- WTeSe [R3m]: HSE06 calculated band gap 1.3 eV
- BaAl2As2 [P63/mmc]: r2SCAN net moment 0.0 μB per atom
- zinc-blende ZnSe [F-43m], (110) slab: r2SCAN+rVV10 ionization potential 6.0 eV [expt.: ionisation energy = 6.82 eV ((110) face, photothreshold)]
- NbRh3Pd2 [P-3m1]: r2SCAN energy above competing phases 32 meV/atom, states at Fermi level 0.78 per eV per atom
- cobalt diantimonide [P21/c], (010) slab: r2SCAN work function 4.7 eV
- cupric telluride [R-3m], (0001) slab: r2SCAN+D4 (remark: perhaps lowered by a distortion) surface energy 0.2 J/m²
- Zn3O2(CO3) [P-62m], no spin: r2SCAN+rVV10 density 4.41 g/cm³, cohesive energy 4.44 eV/atom
- V2W3O14 [R-3m], (0001) surface: band alignment in G0W0 (on r2SCAN's bands) electron affinity by G0W0 at the most stable face 7.30 eV
- palladseite (Pd17Se15): r2SCAN bulk modulus 109 GPa
- defect chalcopyrite CdAl2Te4 [I-4]: r2SCAN+rVV10 energy of formation -0.6 eV per atom
- BaAg2O4 [I41/a], (110) surface: r2SCAN surface energy 1.0 J/m²
- CsLi2TaSi4O12 [C2]: HSE06 calculated band gap 6.3 eV
- Ti4WC4N [P63/mmc]: r2SCAN bulk modulus 296 GPa
- NaAlO2 [P41212]: r2SCAN density 2.74 g/cm³, cohesive energy 5.40 eV/atom [expt.: NaAlO2 (β, Pna21): density = 2.693 g/cm³]
- Ag2SiTe3 [Cc], (110) surface: r2SCAN surface energy 0.2 J/m²
- CsZr4N5 [R-3m]: r2SCAN+rVV10 bulk modulus 170 GPa